Computed values

crystal; space group; theory; remark; result; measured
Co3Sn3As4; P21/c, no. 14; r2SCAN+rVV10; -; total magnetic moment per atom 0.07 μB per atom; -
Fe3Co3Ga2; Amm2, no. 38; r2SCAN; -; formation energy from the elements -0.13 eV/atom; -
HfSe6(P2Se6); P1, no. 1; r2SCAN+rVV10; -; formation energy from the elements -0.33 eV/atom; -
RbKPt; P63/mmc, no. 194; the relaxation of a second structure type (r2SCAN); -; "calculated Kohn–Sham gap change on transformation to the half-Heusler phase 0.06 eV; volumetric change ΔV/V on adopting the C1_b (half-Heusler) structure 20.8 %"; -
MgSO4·5H2O; P-1, no. 2; r2SCAN+rVV10; -; calculated band-gap energy 6.07 eV; -
SrBiNbO5; Pnma, no. 62; r2SCAN; -; formation energy from the elements -2.59 eV/atom; -
Ti2VMoB8; R3m; r2SCAN; -; bulk elastic modulus 276 GPa; -
CaMnFe4O8; F-43m, no. 216; r2SCAN+U, by a search for non-collinear orders; -; M_tot (noncollinear) 15.00 μB per formula unit; -
FePd2Ag; P4/mmm; r2SCAN; -; "modulus of rigidity 57 GPa; Young modulus 153 GPa"; -
(0001) Sr3NiPd8 surface; P-6m2, no. 187; PBEsol; -; γ_surf 1.12 J m-2; -
(10-10) CsAu surface; P63/mmc, no. 194; r2SCAN; -; ionization potential 4.65 eV; CsAu (Pm-3m): ionisation energy = 4 eV (photoemission threshold)
VTlH; Pmm2, no. 25; r2SCAN; -; average volume per atom 15.3 A^3/atom; -
Ca2CrTiO6; P21/c, no. 14; r2SCAN+U; -; average volume per atom 10.8 A^3/atom; -
NiTeSe5; P1, no. 1; r2SCAN+rVV10; -; "largest local moment 0.53 μ_B; magnetic polarization J 0.00 T; absolute DOS spin polarization at EF 0.00 %; ferromagnetic stabilization energy relative to the lowest competing magnetic order -7 meV per magnetic atom"; -
V2Fe3RuBeSi; Pmm2, no. 25; r2SCAN; -; bulk elastic modulus 265 GPa; -
(10-10) RbAl(SeO4)2 surface; P-3, no. 147; r2SCAN; -; γ_surf 0.51 J m-2; -
FeSi3; P4/nmm; r2SCAN; the magnetic order is undecided; "largest local moment 0.46 μ_B; magnetic polarization J 0.00 T; absolute DOS spin polarization at EF 0.00 %; ferromagnetic stabilization energy relative to the lowest competing magnetic order -3 meV per magnetic atom"; -
HfMo2O6; P21/c, no. 14; r2SCAN; -; "ρ 7.53 g/cm³; formation energy ΔEcp relative to the most competing phases 108 meV per atom; cohesion energy 6.42 eV/atom"; -
(2-1-12) SrNiIrO6 surface; P312, no. 149; r2SCAN+U; -; ionization potential 6.06 eV; -
Li2VMo3N6; Cm; PBEsol; -; formation energy from the elements -0.93 eV/atom; -
NiMnO3; R3c, no. 161; r2SCAN+U; -; formation energy from the elements -1.58 eV/atom; -
TiW3; Fm-3m, no. 225; r2SCAN; -; "modulus of rigidity 89 GPa; Young modulus 241 GPa"; -
AlTaWO7; Cc, no. 9; r2SCAN+rVV10; -; "ρ 7.67 g/cm³; formation energy ΔEcp relative to the most competing phases 50 meV per atom; cohesion energy 6.88 eV/atom"; -
Zn3ScN3; R3m, no. 160; r2SCAN; -; formation energy from the elements -0.65 eV/atom; -